Al4Mg8Ba in I4/mmm, tetragonal, V_Mg^0 (10-fold site), 52-atom cell, from the pure elements; PET-MAD-S 1.6 (machine-learned potential); defect formation energy: 0.98 eV
ordered Hf0.5Zr0.5Ga3 in P4/mmm, tetragonal, Hf_Ga^0 (next to 8 Ga and 4 Zr), 32-atom cell, from the pure elements; r²SCAN+SOC (remark: doubtful: it includes the strain energy of another functional's geometry); defect formation energy: -0.06 eV
ordered Mg0.5Zn0.5Sc in P4/mmm, tetragonal, Zn_Sc^0, 32-atom cell, from the pure elements; optPBE-vdW (remark: doubtful: it includes the strain energy of another functional's geometry); defect formation energy: 0.41 eV
AgLaSeTe in R-3m, rhombohedral, V_Ag^0, 32-atom cell, from the pure elements; PET-MAD-S 1.6 (machine-learned potential); defect formation energy: 0.15 eV
Mo3VSe4Te4 in P1, neutral Te vacancy (site 3 of 4), 24-atom cell, from the pure elements; HSE06 (remark: doubtful: it includes the strain energy of another functional's geometry); defect formation energy: 2.50 eV
ZnSn3Mg2O6 in Pm, monoclinic, V_Mg^0 (site 1 of 2), 24-atom cell, from the pure elements; HSE06+D3(BJ) (remark: doubtful: it includes the strain energy of another functional's geometry); defect formation energy: 6.50 eV
Mo5W2Nb in I4/mmm, tetragonal, V_Nb^0, 32-atom cell, from the pure elements; r²SCAN; defect formation energy: 4.26 eV
ordered Sn0.1Si0.4Ge0.5 in R3m, rhombohedral, V_Ge^0 (site 2 of 5), 30-atom cell, from the pure elements; HSE06 (remark: doubtful: it includes the strain energy of another functional's geometry); defect formation energy: 3.33 eV
ZnSr2BaF8 in P2/m, monoclinic, V_F^0 (3-fold site), 36-atom cell, from the pure elements; PBEsol; defect formation energy: 5.32 eV
Mg3CdZn4S8 in Cm, neutral S interstitial, 32-atom cell, from the pure elements; SevenNet-0 (machine-learned potential); defect formation energy: 1.38 eV
In3GaP3As in P3m1, neutral As vacancy, 32-atom cell, from the pure elements; r²SCAN (remark: doubtful); defect formation energy: 2.50 eV
Nb8Ge in Fmmm, orthorhombic, Ge_Nb^0 (next to 2 Ge and 12 Nb), 36-atom cell, Ge-rich; SevenNet-0 (machine-learned potential); defect formation energy: -0.97 eV
Au2RhY in I-4m2, tetragonal, Xe_i^0, 32-atom cell, from the pure elements; SevenNet-0 (machine-learned potential) (remark: doubtful: a label or description may not fit the structure that was computed); defect formation energy: 7.90 eV
Sc6AsP2Sb3 in C2/m, monoclinic, V_Sb^0 (site 1 of 2), 36-atom cell, from the pure elements; r²SCAN+D3(BJ) (remark: doubtful: it includes the strain energy of another functional's geometry); defect formation energy: 2.93 eV
Cd5Mg2STe6 in Cm, monoclinic, V_Te^0 (site 1 of 6), 28-atom cell, from the pure elements; optB88-vdW (remark: doubtful: it includes the strain energy of another functional's geometry); defect formation energy: 2.49 eV
Ni3Mg2Si Laves phase, N_i^0, 24-atom cell, from the pure elements; HSE06 (remark: doubtful: it includes the strain energy of another functional's geometry); defect formation energy: 1.43 eV
SnTiPb2O6 in R3, rhombohedral, V_Pb^0 (site 1 of 2), 30-atom cell, from the pure elements; PBEsol; defect formation energy: 3.87 eV
GaAlPSb in Pm, neutral Sb-on-P antisite (site 3 of 3), 24-atom cell, from the pure elements; BLYP (remark: doubtful: it includes the strain energy of another functional's geometry); defect formation energy: 1.56 eV
Au7Mn in I4/mmm, tetragonal, Mn_i^0, 32-atom cell, Au-rich; PET-OMat-S (machine-learned potential); defect formation energy: 1.82 eV
Cu2Sb-type MnAlGe in P4/nmm, neutral Al-on-Ge antisite, 24-atom cell, from the pure elements; PET-OMat-S (machine-learned potential); defect formation energy: 0.12 eV
HfY2N3 in P-3m1, trigonal, Y_Hf^0, 24-atom cell, from the pure elements; r²SCAN; defect formation energy: 0.01 eV
MoNbSeTe3 in P3m1, trigonal, Mo_Se^0, 24-atom cell, from the pure elements; r²SCAN+rVV10 (remark: doubtful); defect formation energy: 4.71 eV
TaKO3 in Cmmm, orthorhombic, V_O^0 (site 2 of 3), 40-atom cell, from the pure elements; HSE06 (remark: doubtful: it includes the strain energy of another functional's geometry); defect formation energy: 6.50 eV
Sn12AuPd6 in R-3, rhombohedral, Au_Sn^0 (4-fold site), 38-atom cell, from the pure elements; PBEsol (remark: doubtful); defect formation energy: 0.56 eV